| compound | system | method | remark | result |
|---|---|---|---|---|
| gaseous Ni(O2CH) | name: (formato)nickel | CCSD(T)//ωB97X-D3(BJ) | not checked against measurements; this method's vertical and adiabatic electronic energies are in an impossible order, so at least one is poor | vertical electron affinity EA_v 0.73 eV |
| gaseous MnCl(CO)3 | name: tricarbonylchloromanganese | CCSD(T)//ωB97X-D3(BJ) | not checked against measurements; spin-contaminated | vertical electron affinity EA_v 1.71 eV; EA (adiabatic) 2.07 eV; vertical detachment energy (VDE) of the anion 2.34 eV |